r2SCAN0 gives sodium hexafluoroaluminate (space group P2_1/c) a magnetic moment per atom of 0.00 Bohr magnetons per atom.

r²SCAN gives YCu4Al (space group F-43m) a heat of formation of -0.29 eV atom⁻¹.

HSE06 gives Pt8ReO4(PO4)(SO4)6 (space group P2) a calculated band-gap energy (incl. SOC) of 1.35 eV.

r²SCAN gives CsCrN2 (space group Fd-3m) a modulus of rigidity (G) of 52 GPa and a Young's modulus of elasticity of 135 GPa.

r2SCAN+U predicts that TiGeMoO6 (space group P-421m) (remark: the magnetic order is undecided) has a largest atomic magnetic moment of 1.13 Bohr magnetons, a magnetization of 0.00 T and a ferromagnetic stabilization energy relative to the lowest competing magnetic order of -1 meV per magnetic atom.

r2SCAN+rVV10 gives KLi2AlSi4O10F2 (space group C2) a cell volume per atom of 11.2 Å3/atom.

r²SCAN predicts that Li2HgO2 (space group R-3m) has a magnetic moment per atom of 0.00 Bohr magnetons per atom.

r²SCAN predicts that ScTa3Fe7Ni (space group P3m1) has a magnetic moment per atom of 1.22 Bohr magnetons per atom.